Simulation summary

Crystal	Symmetry	System	Theory	Remark	First inflection point of the Si K-edge with a full core hole [eV]	Full-core-hole first-peak position in Si 1s XAS [eV]	Position of the silicon K-edge absorption maximum in the full core-hole (FCH) approximation [eV]
Co₂ZnSi	P4/mmm	element: Si, hole: whole	r2SCAN, with a whole hole	may be 1 to 2 eV off in a magnet with no gap	1840.2	1844.7	1844.7